Simulation summary

Compound & Symmetry & System & Method & Result \\
\hline
Sr$_3$MnN$_3$ & P6$_3$/m, no. 176 & - & r2SCAN & average volume per atom 19.0 Å³ per atom \\
RbNbOBr$_4$ & C2, no. 5 & calculated at 300 K & r2SCAN+rVV10 & force from third-order IFCs as % of that from second-order IFCs at classical thermal displacements 20; 100 × τ$_{4ph}$⁻¹/τ$_{total}$⁻¹ for heat-carrying modes 19; percentage contribution of tunneling to thermal conductivity 8 \\
Zn$_3$BeTe$_4$ & I-42m, no. 121 & - & r2SCAN+rVV10 and r2SCAN & stiffness coefficient c$_{11}$ 80.1 GPa; stiffness coefficient c$_{12}$ 41.9 GPa; stiffness coefficient c$_{13}$ 41.9 GPa; stiffness coefficient c$_{33}$ 79.4 GPa; stiffness coefficient c$_{44}$ 37.7 GPa; stiffness coefficient c$_{66}$ 37.9 GPa \\
Ag$_2$InAlO$_4$ & P-3m1, no. 164 & - & r2SCAN & Frohlich constant for electrons 0.844; polaron binding energy E$_{pol}$ (electron) 54 meV; polaron mass for electrons 0.45 m_e; mean polar LO phonon energy 64 meV \\
Ca$_2$NiGa & R3m, no. 160 & - & r2SCAN & TCR at 300 K 0.35 % per K; 77 K resistivity 4.8 μΩ-cm; electrical resistivity ρ at 300 K of a 8 nm wire oriented along the most favourable of the three axes 38 μΩ-cm; current-weighted MFP at 300 K 6.2 nm; τ$_{Drude}$ (300 K) 9.7 fs; electronic thermal conductivity κ$_e$ at 300 K estimated using the Wiedemann-Franz law 30 W/mK \\
margarosanite (Ca$_2$PbSi$_3$O$_9$) & - & - & HSE06 & electronic part of the relative permittivity (ε$_{el}$) 3.03; real part of the refractive index 1.74; double refraction 0.068; sub-bandgap reflectance 0.073; electronic polarizability 19.0 Å³ per formula unit \\
Fe3(PO4)2·8H2O & C2/m & - & r2SCAN+U+rVV10 & vibrational free energy F$_{vib}$ at T = 50 K 182 meV/atom; vibrational free energy F$_{vib}$ at T = 100 K 182 meV/atom; vibrational free energy F$_{vib}$ at T = 200 K 176 meV/atom; vibrational free energy F$_{vib}$ at T = 298 K 166 meV/atom; vibrational free energy F$_{vib}$ at T = 600 K 109 meV/atom; vibrational free energy F$_{vib}$ at T = 1000 K -9 meV/atom \\
TaIrSi & Pnma, no. 62 & - & HSE06 + spin-orbit coupling & n$_i$ at 300 K 6e+20 per cm³; n$_i$ at 600 K 6.8e+20 per cm³; n$_i$ at 900 K 7.9e+20 per cm³ \\